Calculated properties

| Compound | Case | Functional | Remark | Result |
|---|---|---|---|---|
| HfO2/SiO2 on Si(001) (model 2) | Si atom (bonded to 1 F at 1.60 Å, 1 O at 1.63 Å and 2 Si at 2.33 Å; bonded to the added F; 0.6 Å into the Si from the Si/SiO2 interface at the channel's upper face) at a Si dangling bond (backed by two Si and one O) with added F (charge 0; 0.1 Å into the amorphous SiO2 from the Si/SiO2 interface at the channel's upper face) in a stack | r2SCAN ΔSCF on HSE06 geometries | atoms' shifts narrowly missed their lab check; one small model of the interface; the frozen core made Si's shifts 12% too large in test molecules | ΔBE(Si 2p) vs. the interior mean of defect-free Si 2.02 eV |
| SiO2 on 4H-SiC(11-20) | Si atom (bonded to 3 C at 1.84 to 1.87 Å and 1 O at 1.84 Å; 1.9 Å from the defect's centre; 2.3 Å into the 4H-SiC from the interface) at a C vacancy (charge +2; 2.2 Å into the 4H-SiC from the interface) in a stack | r2SCAN ΔSCF on HSE06 geometries | atoms' shifts narrowly missed their lab check; one small model of the interface; atoms move off their sites; the frozen core made Si's shifts 12% too large in test molecules | EB(Si 2p) − ⟨EB⟩(Si 2p inside defect-free 4H-SiC) 1.81 eV |
| monoclinic HfO2(001) on amorphous SiO2 | Si atom (bonded to 1 F at 1.57 Å and 3 O at 1.61 to 1.67 Å; bonded to the added F; 1.4 Å into the amorphous SiO2 from the interface) at an O vacancy with added 2 F (charge 0; 0.1 Å into the amorphous SiO2 from the interface) in a stack | PBEsol ΔSCF on HSE06 geometries | atoms' shifts narrowly missed their lab check; one small model of the interface; atoms move off their sites; the frozen core made Si's shifts 12% too large in test molecules | EB(Si 2p, with defect) − EB(Si 2p, same atom without defect) 0.75 eV; Si 2p ΔBE, initial-state part (with defect minus without, same atom) 0.48 eV; final-state contribution to the Si 2p core-level shift relative to the same atom without the defect 0.27 eV |
| SiO2 with an underlying Si3N4 layer | Si atom (bonded to 1 O at 1.62 Å and 3 N at 1.68 to 1.77 Å; bonded to the added O; 2.2 Å into the amorphous Si3N4 from the interface) at interstitial O (charge 0; 2.4 Å into the amorphous Si3N4 from the interface) in a stack | HSE06 ΔSCF | atoms' shifts narrowly missed their lab check; one small model of the interface; atoms move off their sites; the frozen core made Si's shifts 12% too large in test molecules | Si 2p XPS peak shift toward higher binding energy from the average position inside the amorphous Si3N4 before the defect is introduced 0.52 eV |